Simulation summary

Task: estimate the GGA-PBE result for bcc elemental potassium (111) (slab thickness = 12.2 Å) (remark: doubtful: the k-mesh, or the interpolation on it, may be too coarse).
Answer: work function 2.25 eV
As measured, K (Im-3m) has a work function of 2.15 eV (mean of literature values).